DFT results

compound & case & method & remark & minimum O–La bond length [Å] & largest bonded O–La distance [Å] & distance from surface O to the bonded Zr atom of the adsorbate [Å] \\
\hline
hydroxylated hexagonal La2O3(0001) surface at a coverage of 10.0 OH nm⁻² & surface O atom (bonded to 3 La, and to Zr of the adsorbate; 0.4 Å below the adsorbate-free surface's top heavy atom) beside the adsorbed product of the step O-Zr(C5H5)(NMe2)2* + H2O → O-Zr(C5H5)(NMe2)(OH)* + HNMe2 (earlier: ZrCp(NMe2)3 binds at O-H and loses NMe2 as HNMe2), coverage 0.83 per nm² & r2SCAN+rVV10 & one of several forms of this termination; the surface is metastable, as it has a lower form; the product may have lower forms & 2.38 & 2.88 & 1.98 \\